DFT results

## the gas-phase dissociation GaMeEt → GaMe + C2H5
PBE0-D3(BJ)//ωB97X-D3(BJ) results
remark: not checked against measurements
BDE at 0 K: 1.23 eV

## amorphous In-Zn oxide (In:Zn = 1:1), O atom (neighbours In at 2.11 Å (which has 5 O), In at 2.18 Å (5 O), In at 2.28 Å (5 O), In at 2.46 Å (6 O)), defect-free, quenched sample 3, 1 eV broadening, energy scale calibrated to ZnO's measured peak
r2SCAN with half a core hole results
remark: not checked against measurements; a learned potential made the glass
O K-edge XAS peak cross-section (1st of 2 peaks): 1.12 Mb
O K-edge absorption cross section at the 2nd of 2 peaks: 0.30 Mb